{"formula": "Ti4MnIr", "sg": "P4/mmm, tetragonal", "case": "(101) slab, 11.5 Å film", "xc": "PBEsol", "workfunction [eV]": 3.44}
{"formula": "Pd3Au4Cu", "sg": "C2/m, monoclinic", "case": "(010) slab, 10.0 Å film", "xc": "r2SCAN", "workfunction [eV]": 5.18}
{"formula": "SrMgAl4", "sg": "P6/mmm", "case": "(10-10) surface, 8.0 Å film", "xc": "r2SCAN+SOC", "workfunction [eV]": 4.43}
{"formula": "Ag3SiTe4", "sg": "I-42m, tetragonal", "case": "(100) slab, 9.2 Å film", "xc": "r2SCAN", "remark": "doubtful: the cells may differ in a second way, such as a distortion that only some of them made, so their differences needn't come from the stated change", "workfunction [eV]": 4.53}
{"formula": "HfZr3Nb", "case": "(010)-oriented slab, about 14 Å thick (on the ordered crystal's own axes), with Sc for the outermost Zr", "xc": "PBEsol", "workfunction [eV]": 3.64}
{"formula": "La4PdAg3", "sg": "P4/mmm, tetragonal", "case": "(110) slab, 7.9 Å film", "xc": "HSE06", "workfunction [eV]": 2.89}
{"formula": "Pd6Au2Ag", "sg": "C2/m, monoclinic", "case": "(100) slab, 8.4 Å film", "xc": "r2SCAN", "workfunction [eV]": 4.95}
{"formula": "Fe2CoNi3", "sg": "P-3m1, trigonal", "case": "(10-10) slab, 8.5 Å film", "xc": "HSE06", "remark": "doubtful: the cells may be in different spin or electronic states, so their differences needn't come from the stated change", "workfunction [eV]": 4.15}
{"formula": "CaPtZn3", "sg": "Cmcm, orthorhombic", "case": "(110) slab, 15.4 Å film", "xc": "r2SCAN", "workfunction [eV]": 3.94}
{"formula": "Pd5Te", "sg": "Cmmm, orthorhombic", "case": "(010) slab, 11.5 Å film", "xc": "r2SCAN+SOC", "workfunction [eV]": 4.71}
{"formula": "W2IrPt", "sg": "P4/mmm", "case": "(110) surface, 9.6 Å film", "xc": "r2SCAN+rVV10+SOC", "workfunction [eV]": 4.90}
{"formula": "Ca3Zn2Ge4", "sg": "C2/m, monoclinic", "case": "(110) slab, 11.7 Å film", "xc": "r2SCAN+SOC", "workfunction [eV]": 3.24}
{"formula": "YZnGa3", "sg": "I4mm, tetragonal", "case": "(100) slab, 10.4 Å film", "xc": "LDA", "workfunction [eV]": 4.31}
{"formula": "Nb2PdSi2", "sg": "P4/mbm, tetragonal", "case": "(100) slab, 15.9 Å film", "xc": "PBEsol", "workfunction [eV]": 3.90}
{"formula": "TaAuAl", "sg": "P4/nmm", "case": "(100) surface, 8.5 Å film", "xc": "LDA", "workfunction [eV]": 4.35}
{"formula": "Ni2AuSn2", "sg": "P3m1", "case": "(11-20) surface, 6.4 Å film", "xc": "r2SCAN", "workfunction [eV]": 4.60}